[r2SCAN+rVV10] α-cristobalite SiO₂(101) with a single-silanol density of 4.9 nm⁻², reaction O-AlEt2* + N2O → O-AlEt(OEt)* + N2 (oxidant's insertion; following O-H* + AlEt3 → O-AlEt2* + C2H6; the grafted Al is bonded to one O and one OH of the surface), simulation cell of area 1.63 nm²: Al-O distance at the transition state (a bond that the reaction forms) = 1.90 Å, C-O distance at the transition state (a bond that the reaction forms) = 2.29 Å, Al-C distance at the transition state (a bond that the reaction breaks) = 2.14 Å, O-N distance at the transition state (a bond that the reaction breaks) = 1.47 Å, lower bound on the transition state's imaginary frequency = 716 cm-1